| compound | symmetry | system | theory | remark | result |
|---|---|---|---|---|---|
| silver | Fm-3m | unsupported nanowire of diameter 1.31 nm with its axis along [100], made, 32-atom repeat unit, axial transport at 300 K | PBEsol + non-self-consistent spin-orbit coupling on rescaled r²SCAN geometries | not checked against measurements | Sharvin conductance 13.7 G₀; Sharvin conductance per unit cross section GSh/A 0.808 ×10¹⁵ S/m²; conductance per unit cross section relative to bulk in the ballistic limit 0.929; fraction of bulk conductivity at the same constant scattering time 0.648 |
| IrAl | Pm-3m | unsupported nanowire of diameter 0.96 nm with its axis along [111], made, periodic Al14Ir14 cell of 28 atoms, current parallel to the wire, at 300 K | PBEsol + non-self-consistent spin-orbit coupling on rescaled r²SCAN geometries | not checked against measurements; functionals differ widely on its moments; the k-mesh may miscount a channel | Sharvin conductance 2.85 G₀; Sharvin conductance per unit cross section GSh/A 0.305 ×10¹⁵ S/m²; conductance per unit cross section relative to bulk in the ballistic limit 0.983; fraction of bulk conductivity at the same constant scattering time 0.322 |
| aluminum | Fm-3m | unsupported nanowire of diameter 1.51 nm with its axis along [100], made, 45-atom repeat unit, axial transport at 300 K | PBEsol on rescaled r²SCAN geometries | not checked against measurements | Sharvin conductance 25.9 G₀; Sharvin conductance per unit cross section GSh/A 1.11 ×10¹⁵ S/m²; conductance per unit cross section relative to bulk in the ballistic limit 0.715; fraction of bulk conductivity at the same constant scattering time 0.613 |
| NbP | I41md | free-standing 0.66 nm diameter [110] nanowire, 10 atoms per repeat, as Nb5P5, 300 K, current along the wire | r2SCAN | not checked against measurements; partly reconstructed from the ideal cut | ballistic quantum conductance at ΔEF = -0.2 eV 3.98 G₀; ballistic quantum conductance at ΔEF = -0.1 eV 3.97 G₀; ballistic quantum conductance at ΔEF = +0.1 eV 3.28 G₀; ballistic quantum conductance at ΔEF = +0.2 eV 1.97 G₀ |
| ruthenium | P63/mmc | unsupported nanowire of diameter 0.62 nm with its axis along [2-1-10], made, 6-atom repeat unit, axial transport at 300 K | PBEsol on rescaled r²SCAN geometries | not checked against measurements; functionals differ widely on its moments | ballistic quantum conductance at ΔEF = -0.2 eV 6.88 G₀; ballistic quantum conductance at ΔEF = -0.1 eV 5.56 G₀; ballistic quantum conductance at ΔEF = +0.1 eV 4.64 G₀; ballistic quantum conductance at ΔEF = +0.2 eV 4.40 G₀ |
| tungsten disilicide | I4/mmm | unsupported nanowire of diameter 0.8 nm with its axis along [100], made, periodic W4Si8 cell of 12 atoms, current parallel to the wire, at 300 K | PBEsol on rescaled r²SCAN geometries | not checked against measurements; very sensitive to the Fermi level | ballistic quantum conductance at ΔEF = -0.2 eV 4.27 G₀; ballistic quantum conductance at ΔEF = -0.1 eV 3.28 G₀; ballistic quantum conductance at ΔEF = +0.1 eV 3.80 G₀; ballistic quantum conductance at ΔEF = +0.2 eV 2.88 G₀ |
| osmium | P63/mmc | unsupported nanowire of diameter 1.53 nm with its axis along [2-1-10], made, 36-atom repeat unit, axial transport at 300 K | PBEsol on rescaled r²SCAN geometries | not checked against measurements | ballistic quantum conductance at ΔEF = -0.2 eV 33.0 G₀; ballistic quantum conductance at ΔEF = -0.1 eV 34.5 G₀; ballistic quantum conductance at ΔEF = +0.1 eV 33.1 G₀; ballistic quantum conductance at ΔEF = +0.2 eV 29.1 G₀ |
| CuAl2 | I4/mcm | free-standing 1 nm diameter [100] nanowire, 33 atoms per repeat, as Al22Cu11, 300 K, current along the wire | RPBE on rescaled r²SCAN geometries | not checked against measurements; partly reconstructed from the ideal cut | ballistic quantum conductance at ΔEF = -0.2 eV 5.83 G₀; ballistic quantum conductance at ΔEF = -0.1 eV 5.78 G₀; ballistic quantum conductance at ΔEF = +0.1 eV 4.11 G₀; ballistic quantum conductance at ΔEF = +0.2 eV 3.92 G₀ |
| niobium | Im-3m | unsupported nanowire of diameter 0.99 nm with its axis along [111], made, 12-atom repeat unit, axial transport at 300 K | PBEsol on rescaled r²SCAN geometries | not checked against measurements; the relaxation wasn't fully converged; functionals differ widely on its moments | ballistic quantum conductance at ΔEF = -0.2 eV 8.46 G₀; ballistic quantum conductance at ΔEF = -0.1 eV 12.4 G₀; ballistic quantum conductance at ΔEF = +0.1 eV 9.31 G₀; ballistic quantum conductance at ΔEF = +0.2 eV 10.7 G₀ |